DD-RSH-CAM predicts that germanium at the zinc position in ordered ZnSe$_{0.25}$S$_{0.75}$ (P-43m) (alloy with an ordered atomic arrangement) has a closest germanium–sulfur distance, charge state +2 of 2.23 Å, a Δr(Ge) from the lattice site, q = +2 of 0.05 Å, a closest germanium–sulfur distance, charge state 0 of 2.53 Å, a Δr(Ge) from the lattice site, q = 0 of 0.36 Å, a closest germanium–sulfur distance, charge state -1 of 2.53 Å and a Δr(Ge) from the lattice site, q = -1 of 0.81 Å. DD-RSH-CAM gives germanium at the zinc position in zinc-blende ZnS a closest germanium–sulfur distance, charge state +2 of 2.23 Å, a Δr(Ge) from the lattice site, q = +2 of 0.01 Å, a closest germanium–sulfur distance, charge state +1 of 2.36 Å, a Δr(Ge) from the lattice site, q = +1 of 0.06 Å, a closest germanium–sulfur distance, charge state 0 of 2.48 Å and a Δr(Ge) from the lattice site, q = 0 of 0.41 Å.